A substitutional Br impurity at the S site (Br_S) in zirconium monosulfide (P4/nmm) (substituted fraction x = 1/16) was studied in DFT (r2SCAN), where its substitution energy E_sub equals 2.15 eV.
SrIn5 (Cmmm) was studied in MACE-MPA-0 (machine-learned potential), where its min. optical phonon freq. at Γ (imag. as negative) equals 31.71 cm-1.